First-principles data

crystal; symmetry; theory; E_form [eV per atom]
orthorhombic O7Pt2Y2; Pnma, no. 62; DFT-HSE06; -2.03